gaseous TiEtCl3, name: trichloro(ethyl)titanium by binary-encounter-Bethe (BEB) theory on Hartree-Fock orbitals with an ωB97M-V threshold (remark: not checked against measurements; Hartree-Fock's electronic state may differ from DFT's) -> rate coefficient for ionization by electron impact (Maxwell–Boltzmann distribution, k_BT_e = 2 eV) 2.3e-16 m³/s, rate coefficient for ionization by electron impact (Maxwell–Boltzmann distribution, k_BT_e = 3 eV) 2.4e-15 m³/s, rate coefficient for ionization by electron impact (Maxwell–Boltzmann distribution, k_BT_e = 5 eV) 1.9e-14 m³/s, rate coefficient for ionization by electron impact (Maxwell–Boltzmann distribution, k_BT_e = 10 eV) 1.1e-13 m³/s
low quartz (SiO$_2$), point defect Sc$_\text{Si}$, charge +1, spin 1, about C1 symmetry, nucleus: Si with 4 O at 1.59 to 1.67 Å, 3.96 Å from the atom with the most spin by DD-PBE0 on HSE06 geometries (remark: a lower, rearranged state exists; the isotropic part lacks core polarization) -> isotropic hyperfine constant a(²⁹Si) 19.9 MHz, ²⁹Si dipolar hyperfine coupling T (A∥ = a$_{iso}$ + 2T) -0.58 MHz